Q: What does DD-RSH-CAM give for a rhenium-for-hafnium substitution (ReHf) in hafnium zirconium oxide HfZrO4 (No. 65)?
A: The Re–O nearest-neighbour bond length for charge +3 is 1.85 Å, the magnitude of the Re displacement from its lattice site for defect charge +3 is 0.00 Å, the Re–O nearest-neighbour bond length for charge +2 is 1.87 Å, the magnitude of the Re displacement from its lattice site for defect charge +2 is 0.00 Å, the Re–O nearest-neighbour bond length for charge +1 is 1.95 Å and the magnitude of the Re displacement from its lattice site for defect charge +1 is 0.00 Å.

Q: What does HSE06 give for Re on Ce's site in ceria (CeO2) (Fm-3m) (remark: this charge state isn't settled)?
A: The Re–O nearest-neighbour bond length for charge +3 is 1.74 Å, the magnitude of the Re displacement from its lattice site for defect charge +3 is 0.06 Å, the Re–O nearest-neighbour bond length for charge +2 is 1.80 Å, the magnitude of the Re displacement from its lattice site for defect charge +2 is 0.23 Å, the Re–O nearest-neighbour bond length for charge +1 is 1.88 Å and the magnitude of the Re displacement from its lattice site for defect charge +1 is 0.15 Å.